Simulation summary

Crystal	Space group	Method	Result
CaAgAu4	F-43m	r2SCAN	states at Fermi level with spin-orbit coupling 0.33 per eV per atom
hexagonal Au2Zn3Sn2	No. 194	r2SCAN	states at Fermi level with spin-orbit coupling 0.35 per eV per atom
rhombohedral La8Si3Te4S	No. 166	r²SCAN+rVV10	states at Fermi level with spin-orbit coupling 0.33 per eV per atom
monoclinic Ca8Rh2Sn	No. 12	r2SCAN	states at Fermi level with spin-orbit coupling 0.59 per eV per atom
tetragonal LaIr2Zn9	No. 141	r2SCAN	states at Fermi level with spin-orbit coupling 0.44 per eV per atom; cohesive energy with spin-orbit coupling 2.84 eV/atom
monoclinic Ra2SrPaO6	No. 12	r2SCAN	states at Fermi level with spin-orbit coupling 0.53 per eV per atom
tetragonal ThFePN	No. 129	r2SCAN	states at Fermi level with spin-orbit coupling 0.04 per eV per atom
orthorhombic Zr2Pd2Au	No. 63	r2SCAN	states at Fermi level with spin-orbit coupling 0.57 per eV per atom
VCr2Pt8	Immm	r2SCAN	states at Fermi level with spin-orbit coupling 0.61 per eV per atom; cohesive energy with spin-orbit coupling 5.12 eV/atom
Hf3Co2Pd2As4	Pm	r2SCAN	states at Fermi level with spin-orbit coupling 0.43 per eV per atom
cubic Cs2MnI6	No. 225	r²SCAN+U+rVV10	states at Fermi level with spin-orbit coupling 0.63 per eV per atom
hexagonal YV6Sn2Ge4	No. 191	r2SCAN	states at Fermi level with spin-orbit coupling 0.26 per eV per atom
tetragonal ZrPd9Bi2	No. 123	r2SCAN	states at Fermi level with spin-orbit coupling 0.54 per eV per atom
orthorhombic DyOsB2	No. 62	r2SCAN	states at Fermi level with spin-orbit coupling 0.31 per eV per atom
monoclinic Pd3AuAl2	No. 11	r2SCAN	states at Fermi level with spin-orbit coupling 0.22 per eV per atom
orthorhombic Eu2BiFeO7	No. 74	r²SCAN+U	states at Fermi level with spin-orbit coupling 0.35 per eV per atom
Cs3LiHg2Cl9	P-3m1	r²SCAN+rVV10	states at Fermi level with spin-orbit coupling 0.53 per eV per atom
rhombohedral Ba8Au3	No. 148	r2SCAN	states at Fermi level with spin-orbit coupling 1.04 per eV per atom
monoclinic Tl2Cu3Br8	No. 12	r²SCAN+rVV10	states at Fermi level with spin-orbit coupling 0.41 per eV per atom
tetragonal WCrPt14	No. 123	r2SCAN	states at Fermi level with spin-orbit coupling 0.97 per eV per atom; cohesive energy with spin-orbit coupling 5.37 eV/atom
monoclinic Zr8Sn2Sb	No. 12	r2SCAN	states at Fermi level with spin-orbit coupling 0.90 per eV per atom
tetragonal Pt5Ge2	No. 123	r2SCAN	states at Fermi level with spin-orbit coupling 0.15 per eV per atom
BaIrO3	P63/mmc	r2SCAN	states at Fermi level with spin-orbit coupling 0.46 per eV per atom
orthorhombic Y6BiP4	No. 63	r²SCAN+rVV10	states at Fermi level with spin-orbit coupling 0.35 per eV per atom